Crystal & Space group & measured & Method & Remark & Magnetization M [Bohr magnetons per atom] \\
\hline
Sr6Mn2TiGe3O18 & Pmmm & - & r²SCAN & - & 0.0 \\
WIr8Tl & Cmmm & - & r²SCAN & - & 0.0 \\
Hg3Bi4 & R-3m & - & r²SCAN+D4 & - & 0.0 \\
Al$_{4}$Si$_{2}$C$_{5}$ & C2/c, #15 & - & r²SCAN & - & 0.0 \\
In$_{2}$V$_{2}$O$_{7}$ (indium vanadium oxide) & C2/m, #12 & - & r²SCAN+U & the magnetic order is undecided & 0.2 \\
Sc$_{3}$Zr$_{2}$N$_{4}$ (scandium zirconium nitride) & R$\bar{3}$m, #166 & - & r²SCAN & - & 0.0 \\
intermetallic Th$_{2}$Rh$_{2}$Pt$_{4}$Ga & C2/m, #12 & - & r²SCAN & - & 0.0 \\
Zr$_{35}$N$_{36}$ (zirconium nitride) & P$\bar{6}$m2, #187 & - & r²SCAN & - & 0.0 \\
Ca$_{4}$Ga$_{6}$O$_{13}$ (calcium gallium oxide) & I$\bar{4}$3m, #217 & - & HSE06 & - & 0.0 \\
Ga$_{3}$RhO$_{6}$ (gallium rhodium oxide) & P2$_{1}$/m, #11 & - & r²SCAN & - & 0.0 \\
HgZr$_{4}$N$_{3}$ (mercury zirconium nitride) & P6$_{3}$/mmc, #194 & - & PBEsol & - & 0.0 \\
LaRuSnH (lanthanum ruthenium tin hydride) & Pnma, #62 & - & r²SCAN & - & 0.0 \\
Ac$_{4}$Be$_{3}$O$_{9}$ (actinium beryllium oxide) & Amm2, #38 & - & HSEsol & - & 0.0 \\
Co$_{2}$MnN$_{3}$ (cobalt manganese nitride) & R3m, #160 & - & r²SCAN & the magnetic order is undecided & 0.8 \\
TlBa$_{2}$F$_{5}$ (thallium barium fluoride) & R3m, #160 & - & r²SCAN+rVV10 & - & 0.0 \\
Na$_{2}$BiCu$_{4}$O$_{8}$ (sodium bismuth copper oxide) & P2/c, #13 & - & r²SCAN & - & 0.0 \\
MgCdZn$_{2}$Se$_{4}$ (magnesium cadmium zinc selenide) & I$\bar{4}$2m, #121 & - & r²SCAN+rVV10 & - & 0.0 \\
Cs$_{2}$GaAlTe$_{4}$ (cesium gallium aluminum telluride) & C2, #5 & - & r²SCAN+rVV10 & - & 0.0 \\
graphitic ZnO & - & ZnO (P63mc): saturation moment per atom 0.0045 μB (298 K, defect-induced magnetism, 480 nm thick film, maximum versus thickness; bulk is diamagnetic, SQUID magnetometry) & HSE06 & - & 0.0 \\
RbAlGeO$_{4}$ & Pna2$_{1}$, #33 & - & r²SCAN & - & 0.0 \\
MoReB (molybdenum rhenium boride) & Fmmm, #69 & - & r²SCAN & - & 0.0 \\
KNaCaTaAs$_{3}$ & Pnma, #62 & - & r²SCAN & - & 0.0 \\
Ti8Nb3SbO26 & P2/m & - & r²SCAN & - & 0.0 \\
GeTe$_{3}$ & Pmm2, #25 & - & r²SCAN+rVV10 & - & 0.0 \\